Computed values

Ni7 Ta1 (space group C2/m) (spins ferromagnetic) was studied in SCAN+rVV10, where its density of states N(E) averaged over approximately EF ± 0.4 eV equals 0.998 states/eV per atom, its DOS spin polarization near EF equals -40.98 % and its largest atomic spin magnetic moment equals 0.753 Bohr magnetons. Ag1 F6 Rb2 Ru1 (space group Fm-3m) was studied in HSE, where its largest atomic spin magnetic moment equals 0.868 Bohr magnetons. Within GGA-PBEsol, Ge1 Si1 Te2 Y4 (space group Cmmm) is found to have a density of states N(E) averaged over approximately EF ± 0.2 eV of 0.252 states/eV per atom. As1 Hf1 Sb1 Zr1 (space group P-6m2) was studied in PET-OMat-S (machine-learned potential), where its volume per atom equals 22 Å³/atom. Fe4CoPdAu2 (space group I4/mmm) (on the lattice of Fe4CoPdNi2) was studied in r²SCAN, where its density of states N(E) averaged over approximately EF ± 0.2 eV equals 0.506 states/eV per atom, its DOS spin polarization near EF equals -52.73 % and its largest atomic spin magnetic moment equals 2.798 Bohr magnetons. Within PET-OMat-S (machine-learned potential), Fe1 Ga1 Pt2 (space group I4/mmm) (-2% uniaxial strain along [001]) is found to have a volume per atom of 14 Å³/atom. Within MVS, Se1 Te1 Zn2 (space group P-4m2) is found to have an electron effective mass m* of 0.18 m₀. Within GGA-PBEsol, In4BAs3Sb2 (space group R3m) (+1.5% biaxial strain in the (11-20) plane) is found to have an energy relative to the unstrained structure of 3.964 meV/atom and a mean in-plane stress (negative in compression) of 1.593 GPa. As2SO2 (space group C2) was studied in LMBJ, where its hole effective mass (harmonic mean over directions) equals 1.384 m₀. Within DFT-LDA, C4H3Cl2NS (space group P2_1/c) (at 6 GPa) is found to have a hole effective mass (harmonic mean over directions) of 1.525 m₀. Within r²SCAN, a 2D sheet of Hf1 S2 is found to have an electron effective mass m* of 0.45 m₀. HfAl2F8 (space group C2/m) (+1% biaxial strain in the (010) plane) was studied in TM (remark: doubtful), where its electron effective mass m* equals 5.63 m₀.